Simulation summary

unmodified copper (100), ordered monolayer of the carboxylic acid C7H6O2 (R-COOH → RCOO* + ½ H2, R = phenyl), grafting density 3.94 molecules/nm², 2 per simulation cell by optB88-vdW on rev-vdW-DF2 geometries (remark: this kind of calculation missed its lab check; such changes were mostly too negative; noisy by about 0.05 eV) => change in work function after coating (Δφ) -1.07 eV